Calculated properties

According to r2SCAN, an O atom (bonded to 1 In and 2 Ga; 3.54 Å from the defect) at interstitial H (charge -1; as a hydroxyl; nearest metals Ga at 2.3 Å, Zn at 2.6 Å, In at 2.7 Å, Ga at 2.7 Å and Ga at 3.0 Å) in amorphous multicomponent oxide with In, Ga and Zn cations in a mole ratio of 3:2:1 (remark: not checked against measurements; a learned potential made the glass; it may ionize in a larger cell; metals trap two of the electrons, and in HSE06 such forms are almost never as stable as charge +1; without the cell's charged background, about 0.2 eV higher per unit of positive charge; with the core hole its sign may differ) has an initial-state O 1s core-level binding energy shift relative to the O average in the defect-free film of 0.21 eV and an initial-state oxygen 1s core-electron binding energy minus that of the same atom without the defect of 0.33 eV. At the r2SCAN level, an O atom (bonded to 2 Ga and 2 Zn; 3.03 Å from the defect) at an O vacancy holding two H (charge 0; as two H on metals; the missing O was bonded to 2 In and 2 Ga; nearest metals Ga at 2.2 Å, In at 2.3 Å, In at 2.4 Å, Ga at 2.5 Å and In at 3.4 Å) in amorphous multicomponent oxide with In, Ga and Zn cations in a mole ratio of 2:3:1 (remark: not checked against measurements; a learned potential made the glass; with the core hole its sign may differ) shows an initial-state O 1s core-level binding energy shift relative to the O average in the defect-free film of 0.57 eV and an initial-state oxygen 1s core-electron binding energy minus that of the same atom without the defect of -0.07 eV. At the r2SCAN level, an O atom (bonded to 1 In and 2 Ga; 2.94 Å from the defect) at interstitial H (charge +1; as a hydroxyl; nearest metals In at 2.5 Å, Ga at 2.6 Å, In at 2.6 Å, Ga at 2.8 Å and In at 2.8 Å) in amorphous oxide of In and Ga in the atomic ratio 2:1 (remark: not checked against measurements; a learned potential made the glass; without the cell's charged background, about 0.2 eV higher per unit of positive charge; with the core hole its sign may differ) shows an initial-state O 1s core-level binding energy shift relative to the O average in the defect-free film of 0.24 eV and an initial-state oxygen 1s core-electron binding energy minus that of the same atom without the defect of 0.21 eV. At the r2SCAN level, an O atom (bonded to 3 In; 2.93 Å from the defect) at an O vacancy (charge 0; the missing O was bonded to 3 In and 1 Zn; nearest metals In at 1.2 Å, In at 2.2 Å, In at 2.4 Å, Zn at 2.6 Å and In at 3.6 Å) in amorphous oxide of In and Zn in the atomic ratio 2:1 (remark: not checked against measurements; a learned potential made the glass; it may ionize in a larger cell; with the core hole its sign may differ) shows an initial-state O 1s core-level binding energy shift relative to the O average in the defect-free film of -0.05 eV and an initial-state oxygen 1s core-electron binding energy minus that of the same atom without the defect of 0.05 eV. According to r2SCAN, an O atom (bonded to 2 In and 2 Zn; 2.81 Å from the defect) at interstitial H (charge -1; as H on metal; nearest metals Zn at 1.7 Å, Ga at 1.8 Å, In at 2.6 Å, Ga at 3.0 Å and Zn at 3.0 Å) in amorphous multicomponent oxide with In, Ga and Zn cations in a mole ratio of 2:1:3 (remark: not checked against measurements; a learned potential made the glass; usually not the lowest form at this charge; without the cell's charged background, about 0.2 eV higher per unit of positive charge; with the core hole its sign may differ) has an initial-state O 1s core-level binding energy shift relative to the O average in the defect-free film of 0.03 eV and an initial-state oxygen 1s core-electron binding energy minus that of the same atom without the defect of -0.13 eV. At the r2SCAN level, an O atom (bonded to 1 In, 1 Ga and 1 Zn; 3.35 Å from the defect) at an O vacancy (charge +2; the missing O was bonded to 1 In, 1 Ga and 2 Zn; nearest metals Zn at 1.5 Å, Ga at 2.3 Å, In at 2.4 Å, Ga at 3.2 Å and Zn at 3.3 Å) in low-density amorphous InGaZnO4 (5.53 g/cm³) (remark: not checked against measurements; a learned potential made the glass; without the cell's charged background, about 0.2 eV higher per unit of positive charge; with the core hole its sign may differ) shows an initial-state O 1s core-level binding energy shift relative to the O average in the defect-free film of -0.49 eV and an initial-state oxygen 1s core-electron binding energy minus that of the same atom without the defect of -0.05 eV. According to r2SCAN, an O atom (bonded to 3 Ga; 3.49 Å from the defect) at interstitial H (charge -1; as a hydroxyl; nearest metals Ga at 2.4 Å, Ga at 2.5 Å, Ga at 2.7 Å, Ga at 2.7 Å and Ga at 2.8 Å) in amorphous form of Ga2O3 (remark: not checked against measurements; a learned potential made the glass; metals trap two of the electrons; without the cell's charged background, about 0.2 eV higher per unit of positive charge; with the core hole its sign may differ) has an initial-state O 1s core-level binding energy shift relative to the O average in the defect-free film of -0.50 eV and an initial-state oxygen 1s core-electron binding energy minus that of the same atom without the defect of -0.08 eV. At the r2SCAN level, an O atom (bonded to 3 In and 1 Zn; 2.82 Å from the defect) at an O vacancy with one H 2.1 Å away (charge -1; as H on metal; the missing O was bonded to 3 In and 1 Zn; the metals nearest to the vacant site are Zn at 1.7 Å, In at 1.7 Å, In at 2.1 Å, In at 2.6 Å and Zn at 3.6 Å) in amorphous In-Ga-Zn oxide (In:Ga:Zn = 2:1:2) (remark: not checked against measurements; a learned potential made the glass; it may ionize in a larger cell; metals trap two of the electrons, and in HSE06 such forms are almost never as stable as charge +1; without the cell's charged background, about 0.2 eV higher per unit of positive charge; with the core hole its sign may differ) shows an initial-state O 1s core-level binding energy shift relative to the O average in the defect-free film of 0.01 eV and an initial-state oxygen 1s core-electron binding energy minus that of the same atom without the defect of 0.36 eV. According to r2SCAN, an O atom (bonded to 4 Zn; 2.85 Å from the defect) at an O vacancy holding one H (charge +1; as H on metal; the missing O was bonded to 3 In and 2 Zn; nearest metals Zn at 1.9 Å, In at 2.1 Å, In at 2.5 Å, In at 2.7 Å and Zn at 2.7 Å) in amorphous oxide of In and Zn in the atomic ratio 1:2 (remark: not checked against measurements; a learned potential made the glass; without the cell's charged background, about 0.2 eV higher per unit of positive charge; with the core hole its sign may differ) has an initial-state O 1s core-level binding energy shift relative to the O average in the defect-free film of 0.10 eV and an initial-state oxygen 1s core-electron binding energy minus that of the same atom without the defect of -0.08 eV. According to r2SCAN, an O atom (bonded to 2 In and 1 Ga; 3.32 Å from the defect) at an O vacancy with one H 3.7 Å away (charge -1; as H on metal; the missing O was bonded to 1 In and 2 Ga; the metals nearest to the vacant site are In at 1.5 Å, In at 2.0 Å, In at 2.4 Å, In at 3.3 Å and Ga at 3.3 Å) in amorphous oxide of In and Ga in the atomic ratio 1:1 (remark: not checked against measurements; a learned potential made the glass; it may ionize in a larger cell; metals trap two of the electrons, and in HSE06 such forms are almost never as stable as charge +1; without the cell's charged background, about 0.2 eV higher per unit of positive charge; with the core hole its sign may differ) has an initial-state O 1s core-level binding energy shift relative to the O average in the defect-free film of -0.16 eV and an initial-state oxygen 1s core-electron binding energy minus that of the same atom without the defect of -0.12 eV. At the r2SCAN level, an O atom (bonded to 2 In and 2 Zn; 3.32 Å from the defect) at interstitial H (charge +1; as a hydroxyl; nearest metals Zn at 2.3 Å, Zn at 2.5 Å, In at 2.8 Å, In at 2.8 Å and In at 3.0 Å) in amorphous oxide of In and Zn in the atomic ratio 1:3 (remark: not checked against measurements; a learned potential made the glass; includes a lasting rearrangement of the glass; without the cell's charged background, about 0.2 eV higher per unit of positive charge; with the core hole its sign may differ) shows an initial-state O 1s core-level binding energy shift relative to the O average in the defect-free film of 0.19 eV and an initial-state oxygen 1s core-electron binding energy minus that of the same atom without the defect of 0.07 eV. According to r2SCAN, an O atom (bonded to 2 In and 1 Ga; 2.60 Å from the defect) at an O vacancy with one H 3.3 Å away (charge -1; as H on metal; the missing O was bonded to 3 In and 1 Zn; the metals nearest to the vacant site are In at 1.7 Å, In at 2.1 Å, In at 2.5 Å, In at 2.7 Å and Zn at 3.7 Å) in amorphous multicomponent oxide with In, Ga and Zn cations in a mole ratio of 3:1:2 (remark: not checked against measurements; a learned potential made the glass; it may ionize in a larger cell; metals trap two of the electrons, and in HSE06 such forms are almost never as stable as charge +1; without the cell's charged background, about 0.2 eV higher per unit of positive charge; with the core hole its sign may differ) has an initial-state O 1s core-level binding energy shift relative to the O average in the defect-free film of -0.49 eV and an initial-state oxygen 1s core-electron binding energy minus that of the same atom without the defect of 0.11 eV. At the r2SCAN level, an O atom (bonded to 2 In, 1 Ga and 1 Zn; 3.12 Å from the defect) at interstitial H (charge -1; as H on metal; nearest metals Zn at 1.8 Å, In at 2.0 Å, Zn at 2.0 Å, Ga at 3.1 Å and Zn at 3.6 Å) in amorphous multicomponent oxide with In, Ga and Zn cations in a mole ratio of 1:3:2 (remark: not checked against measurements; a learned potential made the glass; usually not the lowest form at this charge; includes a lasting rearrangement of the glass; without the cell's charged background, about 0.2 eV higher per unit of positive charge; with the core hole its sign may differ) shows an initial-state O 1s core-level binding energy shift relative to the O average in the defect-free film of 0.25 eV and an initial-state oxygen 1s core-electron binding energy minus that of the same atom without the defect of 0.03 eV. At the r2SCAN level, an O atom (bonded to 3 Ga; 3.80 Å from the defect) at an O vacancy holding one H (charge +1; as H on metal; the missing O was bonded to 2 Ga and 1 Zn; nearest metals Ga at 2.1 Å, Zn at 2.3 Å, Ga at 2.4 Å, Ga at 3.0 Å and Zn at 3.2 Å) in amorphous oxide of Ga and Zn in the atomic ratio 1:2 (remark: not checked against measurements; a learned potential made the glass; includes a lasting rearrangement of the glass; without the cell's charged background, about 0.2 eV higher per unit of positive charge; with the core hole its sign may differ) shows an initial-state O 1s core-level binding energy shift relative to the O average in the defect-free film of 0.69 eV and an initial-state oxygen 1s core-electron binding energy minus that of the same atom without the defect of 0.26 eV. At the r2SCAN level, an O atom (bonded to 3 In and 1 Zn; 2.88 Å from the defect) at an O vacancy (charge 0; the missing O was bonded to 3 In and 1 Ga; nearest metals Ga at 1.5 Å, In at 2.2 Å, In at 2.2 Å, In at 2.8 Å and In at 3.6 Å) in amorphous multicomponent oxide with In, Ga and Zn cations in a mole ratio of 10:1:1 (remark: not checked against measurements; a learned potential made the glass; the structure isn't a minimum in HSE06; includes a lasting rearrangement of the glass; with the core hole its sign may differ) shows an initial-state O 1s core-level binding energy shift relative to the O average in the defect-free film of 0.41 eV and an initial-state oxygen 1s core-electron binding energy minus that of the same atom without the defect of -0.05 eV. According to r2SCAN, an O atom (bonded to 2 In and 1 Zn; 1.75 Å from the defect) at interstitial H (charge -1; as a hydroxyl; nearest metals In at 2.6 Å, In at 2.6 Å, In at 2.7 Å, Zn at 2.9 Å and In at 2.9 Å) in amorphous In-Zn oxide (In:Zn = 5:1) (remark: not checked against measurements; a learned potential made the glass; it may ionize in a larger cell; metals trap two of the electrons, and in HSE06 such forms are almost never as stable as charge +1; includes a lasting rearrangement of the glass; without the cell's charged background, about 0.2 eV higher per unit of positive charge; with the core hole its sign may differ) has an initial-state O 1s core-level binding energy shift relative to the O average in the defect-free film of -0.05 eV and an initial-state oxygen 1s core-electron binding energy minus that of the same atom without the defect of 0.42 eV. According to r2SCAN, an O atom (bonded to 3 Ga; 2.80 Å from the defect) at interstitial H (charge -1; as H on metal; nearest metals Ga at 1.5 Å, Ga at 2.7 Å, Ga at 2.9 Å, In at 3.2 Å and Ga at 3.3 Å) in amorphous In-Ga oxide (In:Ga = 1:5) (remark: not checked against measurements; a learned potential made the glass; usually not the lowest form at this charge; includes a lasting rearrangement of the glass; without the cell's charged background, about 0.2 eV higher per unit of positive charge; with the core hole its sign may differ) has an initial-state O 1s core-level binding energy shift relative to the O average in the defect-free film of 0.86 eV and an initial-state oxygen 1s core-electron binding energy minus that of the same atom without the defect of 0.55 eV. At the r2SCAN level, an O atom (of a hydroxyl; neighbours In at 2.15 Å (which has 5 O), In at 2.34 Å (6 O), In at 2.52 Å (5 O); H at 0.978 Å; 0.98 Å from the defect) at interstitial H (charge +1; as a hydroxyl; nearest metals In at 2.6 Å, In at 2.7 Å, In at 2.8 Å, In at 2.9 Å and Ga at 3.1 Å) in amorphous multicomponent oxide with In, Ga and Zn cations in a mole ratio of 4:2:3 (remark: not checked against measurements; a learned potential made the glass; without the cell's charged background, about 0.2 eV higher per unit of positive charge; with the core hole its sign may differ) shows an initial-state O 1s core-level binding energy shift relative to the O average in the defect-free film of 1.24 eV and an initial-state oxygen 1s core-electron binding energy minus that of the same atom without the defect of 1.56 eV. According to r2SCAN, an O atom (neighbours Ga at 1.84 Å (which has 4 O), In at 2.02 Å (4 O), In at 2.25 Å (4 O); 3.62 Å from the defect) at an O vacancy holding one H (charge -1; as H on metal; the missing O was bonded to 1 In and 2 Ga; nearest metals Ga at 1.6 Å, In at 1.7 Å, Ga at 2.1 Å, Ga at 3.2 Å and Ga at 3.8 Å) in amorphous oxide of In and Ga in the atomic ratio 1:2 (remark: not checked against measurements; a learned potential made the glass; metals trap two of the electrons, and in HSE06 such forms are almost never as stable as charge +1; without the cell's charged background, about 0.2 eV higher per unit of positive charge; with the core hole its sign may differ) has an initial-state O 1s core-level binding energy shift relative to the O average in the defect-free film of 0.09 eV and an initial-state oxygen 1s core-electron binding energy minus that of the same atom without the defect of -0.59 eV. At the r2SCAN level, an O atom (bonded to 2 In and 1 Ga; 2.69 Å from the defect) at interstitial H (charge -1; as H on metal; nearest metals In at 1.8 Å, In at 3.0 Å, Ga at 3.1 Å, Ga at 3.2 Å and Ga at 3.2 Å) in amorphous In-Ga-Zn oxide (In:Ga:Zn = 1:4:1) (remark: not checked against measurements; a learned potential made the glass; usually not the lowest form at this charge; includes a lasting rearrangement of the glass; without the cell's charged background, about 0.2 eV higher per unit of positive charge; with the core hole its sign may differ) shows an initial-state O 1s core-level binding energy shift relative to the O average in the defect-free film of -0.22 eV and an initial-state oxygen 1s core-electron binding energy minus that of the same atom without the defect of -0.34 eV. According to r2SCAN, an O atom (bonded to 1 Ga and 2 Zn; 3.04 Å from the defect) at an O vacancy (charge 0; the missing O was bonded to 2 Ga and 1 Zn; nearest metals Zn at 1.6 Å, Ga at 1.7 Å, Ga at 2.4 Å, Ga at 3.1 Å and Ga at 3.2 Å) in amorphous Ga-Zn oxide (Ga:Zn = 2:1) (remark: not checked against measurements; a learned potential made the glass; with the core hole its sign may differ) has an initial-state O 1s core-level binding energy shift relative to the O average in the defect-free film of -0.49 eV and an initial-state oxygen 1s core-electron binding energy minus that of the same atom without the defect of -0.15 eV. According to r2SCAN, an O atom (bonded to 1 Ga and 3 Zn; 2.48 Å from the defect) at interstitial H (charge -1; as H on metal; nearest metals Zn at 1.5 Å, Zn at 2.0 Å, Zn at 2.7 Å, Zn at 2.8 Å and Zn at 3.0 Å) in amorphous oxide of Ga and Zn in the atomic ratio 1:5 (remark: not checked against measurements; a learned potential made the glass; usually not the lowest form at this charge; without the cell's charged background, about 0.2 eV higher per unit of positive charge; with the core hole its sign may differ) has an initial-state O 1s core-level binding energy shift relative to the O average in the defect-free film of 0.54 eV and an initial-state oxygen 1s core-electron binding energy minus that of the same atom without the defect of -0.02 eV. According to r2SCAN, an O atom (neighbours Ga at 1.87 Å (which has 4 O), Zn at 1.97 Å (4 O), Zn at 2.05 Å (4 O), Zn at 2.07 Å (4 O)) in amorphous oxide of Ga and Zn in the atomic ratio 1:1 (quenched, defect-free, sample ID 7) (remark: not checked against measurements; a learned potential made the glass) has an initial-state O 1s core-level binding energy shift relative to the O average in the defect-free film of 0.31 eV. At the r2SCAN level, an O atom (bonded to 3 In; 3.43 Å from the defect) at interstitial H (charge +1; as a hydroxyl; nearest metals In at 2.7 Å, In at 2.7 Å, In at 2.8 Å, In at 2.9 Å and In at 3.0 Å) in amorphous oxide of In and Ga in the atomic ratio 3:1 (remark: not checked against measurements; a learned potential made the glass; includes a lasting rearrangement of the glass; without the cell's charged background, about 0.2 eV higher per unit of positive charge; with the core hole its sign may differ) shows an initial-state O 1s core-level binding energy shift relative to the O average in the defect-free film of -0.09 eV and an initial-state oxygen 1s core-electron binding energy minus that of the same atom without the defect of 0.02 eV. At the r2SCAN level, an O atom (bonded to 1 Ga and 2 Zn; to 1 In, 1 Ga and 2 Zn without the defect; 2.68 Å from the defect) at an O vacancy holding one H (charge +1; as H on metal; the missing O was bonded to 1 In and 2 Zn; nearest metals Zn at 1.9 Å, Zn at 1.9 Å, In at 2.8 Å, Ga at 3.2 Å and Ga at 3.4 Å) in amorphous multicomponent oxide with In, Ga and Zn cations in a mole ratio of 1:1:2 (remark: not checked against measurements; a learned potential made the glass; without the cell's charged background, about 0.2 eV higher per unit of positive charge; with the core hole its sign may differ) shows an initial-state O 1s core-level binding energy shift relative to the O average in the defect-free film of 0.16 eV and an initial-state oxygen 1s core-electron binding energy minus that of the same atom without the defect of -0.09 eV. At the r2SCAN level, an O atom (bonded to 2 Ga and 2 Zn; 2.50 Å from the defect) at an O vacancy (charge 0; the missing O was bonded to 2 Ga and 1 Zn; nearest metals Zn at 1.6 Å, Ga at 1.7 Å, Ga at 2.3 Å, Ga at 2.8 Å and Zn at 3.7 Å) in amorphous multicomponent oxide with In, Ga and Zn cations in a mole ratio of 1:2:1 (remark: not checked against measurements; a learned potential made the glass; with the core hole its sign may differ) shows an initial-state O 1s core-level binding energy shift relative to the O average in the defect-free film of 0.36 eV and an initial-state oxygen 1s core-electron binding energy minus that of the same atom without the defect of 0.36 eV. At the r2SCAN level, an O atom (bonded to 4 In; 2.76 Å from the defect) at an O vacancy (charge 0; the missing O was bonded to 3 In; nearest metals In at 1.5 Å, In at 2.3 Å, In at 2.8 Å, In at 3.8 Å and In at 3.9 Å) in amorphous In-Ga-Zn oxide (In:Ga:Zn = 4:1:1) (remark: not checked against measurements; a learned potential made the glass; includes a lasting rearrangement of the glass; with the core hole its sign may differ) shows an initial-state O 1s core-level binding energy shift relative to the O average in the defect-free film of -0.27 eV and an initial-state oxygen 1s core-electron binding energy minus that of the same atom without the defect of 0.11 eV. At the r2SCAN level, an O atom (bonded to 1 In and 3 Zn; 2.70 Å from the defect) at an O vacancy (charge 0; the missing O was bonded to 1 Ga and 3 Zn; nearest metals Zn at 1.5 Å, Ga at 2.2 Å, Zn at 2.4 Å, Zn at 2.6 Å and Ga at 3.1 Å) in amorphous In-Ga-Zn oxide (In:Ga:Zn = 1:3:6) (remark: not checked against measurements; a learned potential made the glass; it may ionize in a larger cell; with the core hole its sign may differ) shows an initial-state O 1s core-level binding energy shift relative to the O average in the defect-free film of -0.27 eV and an initial-state oxygen 1s core-electron binding energy minus that of the same atom without the defect of 0.32 eV. According to r2SCAN, an O atom (bonded to 2 In and 2 Zn; 3.29 Å from the defect) at an O vacancy with one H 3.3 Å away (charge -1; as H on metal; the missing O was bonded to 2 In and 2 Zn; the metals nearest to the vacant site are In at 1.6 Å, Zn at 1.8 Å, Zn at 2.0 Å, Zn at 2.3 Å and Zn at 3.6 Å) in amorphous In-Ga-Zn oxide (In:Ga:Zn = 5:1:6) (remark: not checked against measurements; a learned potential made the glass; it may ionize in a larger cell; metals trap two of the electrons, and in HSE06 such forms are almost never as stable as charge +1; without the cell's charged background, about 0.2 eV higher per unit of positive charge; with the core hole its sign may differ) has an initial-state O 1s core-level binding energy shift relative to the O average in the defect-free film of -0.31 eV and an initial-state oxygen 1s core-electron binding energy minus that of the same atom without the defect of 0.05 eV. At the r2SCAN level, an O atom (bonded to 2 In and 2 Zn; 3.83 Å from the defect) at an O vacancy holding one H (charge -1; as H on metal; the missing O was bonded to 4 Zn; nearest metals Zn at 1.7 Å, Zn at 1.8 Å, Zn at 1.9 Å, Zn at 2.1 Å and Zn at 3.2 Å) in amorphous oxide of In and Zn in the atomic ratio 1:5 (remark: not checked against measurements; a learned potential made the glass; it may ionize in a larger cell; metals trap two of the electrons, and in HSE06 such forms are almost never as stable as charge +1; without the cell's charged background, about 0.2 eV higher per unit of positive charge; with the core hole its sign may differ) shows an initial-state O 1s core-level binding energy shift relative to the O average in the defect-free film of 0.40 eV and an initial-state oxygen 1s core-electron binding energy minus that of the same atom without the defect of -0.25 eV.